1. C (Fd-3m), O on C's site, charge -2: r²SCAN O off-centering distance d$_{off}$ 0.44 Å
2. polar orthorhombic HfO$_2$ (space group 29) with a cation-site Ce fraction of 6.25%, 0 GPa, Hf$_{30}$Ce$_2$O$_{64}$ quasirandom supercell, single configuration: r²SCAN+rVV10 (remark: not checked against measurements) mean optical dielectric constant 4.88
3. gas-phase reaction of W(CO)$_5$ with CH$_3$OH giving the oxidative-addition product WH(CH$_3$O)(CO)$_5$: ωB97X-D3(BJ) net atomic charge of W in the product from Hirshfeld population analysis 0.15 e
4. MeOH adsorbed on Mo(110), with half a layer of O in threefold hollows (2×1), associative (non-dissociative) adsorption at 0.89 nm⁻²: r²SCAN+rVV10 surface distortion energy 0.09 eV, energy cost of distorting the adsorbate from its free geometry to its adsorbed geometry 0.05 eV, interaction energy between the deformed adsorbate and the deformed surface -1.16 eV, E$_c$^nl contribution to E$_{ads}$ -0.27 eV, ΔE$_{ZPE}$ on adsorption 0.06 eV, maximum harmonic frequency of the adsorbate 3596 cm-1
5. amorphous phase of In-Ga-Zn-O with 1:3:6 cation stoichiometry, 11 O atoms (those within 4 Å of the defect) at interstitial H (charge -1; as H on metal; nearest metals Zn at 1.7 Å, Zn at 1.7 Å, Zn at 2.9 Å, Ga at 3.0 Å and Zn at 3.3 Å): r²SCAN (remark: not checked against measurements; a learned potential made the glass; usually not the lowest form at this charge; includes a lasting rearrangement of the glass; without the cell's charged background, about 0.2 eV higher per unit of positive charge) mean initial-state ΔE$_B$(O 1s) relative to the same atoms with no defect 0.13 eV
6. the gas-phase reaction GaH2(NCO) → GaH2 + NCO: ωB97M-V//PBE0-D3(BJ) (remark: not checked against measurements) bond dissociation enthalpy at 298 K 439.8 kJ mol⁻¹, ΔG (298 K, 1 bar) 396 kJ mol⁻¹, ΔG (500 K, 1 bar) 365 kJ mol⁻¹, ΔG (700 K, 1 bar) 335 kJ mol⁻¹
7. ζ-niobium(V) oxide, Si$_{\mathrm{Nb}}$: r²SCAN with HSE06 band edges (remark: this method missed its lab check) max. stable charge state q 3 e, lower limit of the stable charge states -1 e
8. PCl$_3$ adsorbed on the clean anatase TiO$_2$(101) surface, coverage 0.86 per nm², reacted: split into PCl2 (on O and Ti) and Cl (on Ti), 1 P-Cl bond opened: HSE06-D3//r²SCAN+rVV10 (remark: not checked against measurements; other products may be lower) reactive adsorption energy E$_{ads}$ vs. gas-phase adsorbate (more negative = stronger binding) -2.02 eV
9. isolated Cu adatom on Cu(111) with 0.25 ML of Au substituted into the surface layer: GGA-PBEsol (remark: not checked against measurements; the added element's arrangement is assumed) E$_d$ (hopping, easiest direction) 0.271 eV
10. surface step SiCl$_3$OC(CH$_3$)(CHC(CH$_3$)(O))* → SiCl$_2$OC(CH$_3$)(CHC(CH$_3$)(O))* + Cl* on the Si-terminated NiSi$_2$(111) surface: RPBE//rev-vdW-DF2 TS energy vs. gas-phase reactant 1.18 eV
11. InGaZnO$_4$ (amorphous, low density, 5.53 g/cm³), O atom (bonded to 3 In at 2.09 to 2.17 Å), no defects, quench #1: HSE06 on r²SCAN geometries (remark: such values missed their lab check; a learned potential made the glass) ¹⁷O quadrupole coupling C_Q (eQV_zz/h) 6.22 MHz
12. amorphous Si3N4 with 4.3 NH2 and 4.3 NH per nm², tetrakis(dimethylamido)zirconium adsorbed, 1.16 nm² cell: transition-state theory on optB88-vdW//r²SCAN+rVV10 (remark: not checked against measurements; one patch of a glass that a learned potential made; the slab has a lower form) activation energy of non-dissociative desorption at 250 °C (Arrhenius) 1.23 eV, lg(k$_{des}$/s⁻¹), molecular desorption, T = 150 °C 6.2, lg(k$_{des}$/s⁻¹), molecular desorption, T = 250 °C 9.0, lg(k$_{des}$/s⁻¹), molecular desorption, T = 350 °C 10.9, lg(k$_{des}$/s⁻¹), molecular desorption, T = 450 °C 12.3
13. the aqueous cleavage of the Ga-O bond of Ga(OH)2(H2O)-OGa(OH)2(H2O) (a cluster model of Ga2O3) by HCl, 3 further explicit waters, etchant at 1 mol/L, its parts already together, a path on which the metal first binds the new group: ωB97M-V/SMD//B3LYP-D4 (remark: this method missed its lab check; the metal has fewer neighbors than in many solids, so may react far more easily than its film; the metal may hold too few waters; ωB97M-V's barriers on metals are below measured ones; forms with a further bridge, which can be much lower, were left out) ΔG‡ at 25 °C (maximum rise in G from the reactants or any prior minimum) 26.3 kJ mol⁻¹, log10 of the Eyring rate constant per bond (s⁻¹) at 25 °C and 1 M preassociated etchant 8.2
14. Y$_2$O$_3$ on SiO$_2$ (both amorphous), model's 7 O atoms bonded to two Si and one Y in the amorphous SiO2 in a stack: PBEsol on HSE06 geometries (remark: atoms' shifts narrowly missed their lab check; one small model of the interface; includes this model's interface dipole) average O 1s binding-energy shift in the initial-state approximation, referenced to the mean of the oxygen atoms inside the amorphous Y$_2$O$_3$ 1.79 eV, lowest initial-state contribution to the oxygen 1s chemical shift from the mean peak position inside the amorphous Y$_2$O$_3$ 1.49 eV, highest initial-state O 1s binding energy shift with respect to the average inside the a-Y$_2$O$_3$ 2.01 eV
15. (10$\bar{1}$0) surface of fluorinated wurtzite-type ZnO, 11.9 F atoms/nm², ligand transfer F* + AlCl(CH3)2 → Cl* + AlF(CH3)2, which hands Cl to a top Zn atom (originally bonded to 4 F and 1 O; already with 1 Cl in place of as many F), simulation cell with a 1.34 nm² cross-section parallel to the surface: r²SCAN+rVV10 (remark: not checked against measurements; the surface is metastable, as it has a lower form) energy of adsorption before the reaction step (negative if bound) -2.02 eV, energy change of reaction, separated reactants to products after desorption -0.65 eV, reaction energy from the separated reactants to the adsorbed products, before desorption -2.41 eV, E$_{des}$ of the gaseous product 1.76 eV
16. amorphous phase of In-Ga-Zn-O with 3:1:1 cation stoichiometry, O atom (bonded to 4 In; 3.05 Å from the defect) at an O vacancy holding one H (charge +1; as H on metal; the missing O was bonded to 2 In and 1 Ga; nearest metals Ga at 1.6 Å, In at 2.2 Å, In at 2.6 Å, In at 3.2 Å and In at 3.6 Å): r²SCAN (remark: such values missed their lab check; a learned potential made the glass) ¹⁷O quadrupole coupling C_Q (eQV_zz/h) 2.31 MHz, asymmetry parameter of the nuclear quadrupole interaction 0.52
17. one Ru adatom on strained W(110) (ε$_{xx}$ = ε$_{yy}$ = +1.5%): transition-state theory on r²SCAN+rVV10 (remark: not checked against measurements) rate constant k$_{hop}$(25 °C) per path, easiest direction 0.0039 s⁻¹, rate constant k$_{hop}$(100 °C) per path, easiest direction 3.4 s⁻¹, rate constant k$_{hop}$(250 °C) per path, easiest direction 7600 s⁻¹, rate constant k$_{hop}$(400 °C) per path, easiest direction 550000 s⁻¹
18. Si$_3$N$_4$ on polar GaN surfaces, Ga atom (bonded to 3 N at 1.87 to 1.89 Å; 2.7 Å from the defect's centre; 1.1 Å into the GaN from the interface at the Ga face (0001) of GaN) at an N vacancy (charge +1; 1.5 Å into the amorphous Si3N4 from the interface at the Ga face (0001) of GaN) in a stack: HSE06 ΔSCF (remark: atoms' shifts narrowly missed their lab check; one small model of the interface; a bond of the stack has broken) Ga 2p BE shift (reference: mean line position inside defect-free GaN) 1.30 eV
19. clean Si(001)-(2×1) apart from the reaction site, reaction CH3* + H* → CH4(g) (recombinative desorption) at neighbouring atoms of two dimers in one row (Si-CH3 and Ge-H), cell cross-section 2.36 nm² parallel to the surface: RPBE//r²SCAN+rVV10 (remark: r2SCAN+rVV10 missed its lab check on barriers) E$_a$ 2.26 eV, reverse barrier from the adsorbed products 1.69 eV
20. Si–N scission of a water-solvated silicon nitride cluster (Si(OH)$_3$-N(SiH$_3$)$_2$) by HF in combination with the H$_3$O⁺ cation, 3 additional explicit water molecules, 1 M preassociated etchant, associative pathway: ωB97M-V/SMD//B3LYP-D4 (remark: this method missed its lab check; the change with temperature is unreliable; ωB97M-V's Si-N barriers are far below those from measured etch rates) ΔG‡ at 80 °C (maximum rise in G from the reactants or any prior minimum) 64.0 kJ mol⁻¹, log10 of the Eyring rate constant per bond (s⁻¹) at 80 °C and 1 M preassociated etchant 3.4
21. rutile stannic oxide (No. 136), vacant O lattice site, charge state 0, orientational average: r²SCAN + T-matrix and Boltzmann transport (remark: this method missed its lab check; a lower structure may have been missed; this charge state may not be the stable one) defect concentration for a 10% reduction in lattice thermal conductivity at 300 K 1.1e+19 cm⁻³, defect concentration for a 50% reduction in lattice thermal conductivity at 300 K 1.8e+20 cm⁻³
22. amorphous oxide of In and Ga in the atomic ratio 1:1, In atom (bonded to 4 O; to 5 O without the defect; 2.51 Å from the defect) at an O vacancy holding one H (charge +1; as H on metal; the missing O was bonded to 4 In; nearest metals In at 2.2 Å, In at 2.3 Å, In at 2.4 Å, In at 2.5 Å and In at 3.7 Å): r²SCAN (remark: not checked against measurements; a learned potential made the glass; without the cell's charged background, about 0.2 eV higher per unit of positive charge; with the core hole its sign may differ) ΔE$_B$(In 1s, initial state) with respect to the pristine-film In average 0.23 eV, defect-induced initial-state shift in the In 1s binding energy of the same atom 0.29 eV
23. sapphire (aluminum oxide), Si$_{\mathrm{i}}$ migration, path: the lowest for long-range travel within one plane, charge 0: GGA-PBEsol (remark: not checked against measurements) minimum eigenvalue of ΔP$_{ij}$ = P$_{ij}$(saddle) − ⟨P$_{ij}$(ground state)⟩, averaged over orientations, P being the elastic dipole tensor (positive for expansion) -31.0 eV, second-largest eigenvalue of the migration dipole tensor P$_{sad}$ − ⟨P$_{gs}$⟩, ground state averaged over its orientations, positive sign for dilation -0.6 eV, largest eigenvalue of ΔP$_{ij}$ = P$_{ij}$(saddle) − ⟨P$_{ij}$(ground state)⟩ averaged over orientations (positive for lattice expansion) 12.6 eV
24. Ta_Si in TaSi$_2$(10$\bar{1}$2) (Si termination, depth 1.9 Å): RPBE on rescaled rev-vdW-DF2 geometries (remark: the same calculation in rev-vdW-DF2 missed its lab check on pure metals) substitution energy of Ta for Si relative to bulk Ta and bulk Si 1.71 eV, E$_{segr}$ from a like site at 4.2 Å depth to this site (negative if exothermic) -0.07 eV
25. amorphous In-Ga-Zn oxide (In:Ga:Zn = 10:1:1), O atom (bonded to 4 In; 2.93 Å from the defect) at an O vacancy holding one H (charge +1; as H on metal; the missing O was bonded to 4 In; nearest metals In at 2.2 Å, In at 2.2 Å, In at 2.3 Å, In at 2.3 Å and In at 3.4 Å): r²SCAN (remark: not checked against measurements; a learned potential made the glass; without the cell's charged background, about 0.2 eV higher per unit of positive charge; with the core hole its sign may differ) ΔE$_B$(O 1s, initial state) with respect to the pristine-film O average 0.35 eV, defect-induced initial-state shift in the O 1s binding energy of the same atom 0.08 eV
26. (111)-oriented silicon in which every top surface atom carries one H atom, etch step (*Si)Si(OH)3 + HF(g) → *SiH + SiF(OH)3(g) (HF breaking the last Si-Si back bond), computational cell spanning 1.15 nm² in the surface plane: RPBE//r²SCAN+rVV10 (remark: not checked against measurements) energy change on adsorption of the intact reactant (negative if bound) -0.28 eV, ΣE(isolated products) − ΣE(isolated reactants) -1.51 eV, reaction energy from separated reactants to adsorbed products -1.36 eV, desorption energy of the gas-phase product -0.14 eV
27. elementary step *RhCl → *Rh + *Cl on Rh(111): rev-vdW-DF2 d$_{TS}$(Rh-Cl), breaking bond 2.86 Å, modulus of the imaginary harmonic frequency of the transition structure on a rigid slab 40 cm-1, net adsorbate charge at the transition state from Bader analysis -0.31 e, ZPE(TS) − ZPE(reactant state) -0.01 eV
28. YRhSn (P-62m), r2SCAN structure: HSE mean Fermi velocity v$_F$ 5.59 ×10⁵ m/s
29. free pair of neutral chromium and ruthenium atoms, lowest-energy electronic state found: scalar-relativistic r²SCAN highest occupied one-electron energy level at an internuclear separation of 0.25 Å -4.50 eV, highest occupied one-electron energy level at an internuclear separation of 0.3 Å -7.80 eV, highest occupied one-electron energy level at an internuclear separation of 0.35 Å -6.93 eV, highest occupied one-electron energy level at an internuclear separation of 0.4 Å -5.61 eV, highest occupied one-electron energy level at an internuclear separation of 0.45 Å -3.57 eV, highest occupied one-electron energy level at an internuclear separation of 0.5 Å -3.35 eV
30. the product complex of the gas-phase reaction Mo(N(CH3)2)4 + HOSiH2OSiH2OH → Mo(OSiH2OSiH2OH)(N(CH3)2)3 + HN(CH3)2, singlet; second reactant: a molecular model of a pair of neighbouring silanols; surface modeled: silica: ωB97M-V//ωB97X-D3(BJ) (remark: not checked against measurements) enthalpy relative to the separated reactants at 298 K -102.8 kJ mol⁻¹
31. amorphous SiO2 with 4.1 OH per nm², methoxo(methyl)bis(methylcyclopentadienyl)hafnium adsorbed on a full inhibitor layer of bis(dimethylamino)dimethylsilane (bound by SiMe2(NMe2)2 + H* → SiC4H12N* + C2H7N; 2.1 per nm²), less one molecule per cell,, 1.45 nm² cell, gas at 10 Pa: transition-state theory on r²SCAN+rVV10 (remark: not checked against measurements; one patch of a glass that a learned potential made; the reference layer relaxed to a lower form; the slab has a lower form; with estimated vibrations) log10 θ$_{mol}$,eq (fractional, non-reactive) at 250 °C -6.8
32. bulk GaAs (F-43m) in which 3.7% of the arsenic sites are occupied by sulfur (impurity density 8.1×10²⁰ cm⁻³), neutral dopants arranged periodically, fixed undoped r2SCAN cell, without spin-orbit interaction: r²SCAN (remark: the same calculation in HSE06 missed its lab check; the Fermi level is uncertain; the sampled k-points may miss some valleys) Fermi level position with respect to the valence band edge (E$_F$ − E$_v$) 1.700 eV, energy upshift ΔE of the fundamental absorption edge 0.818 eV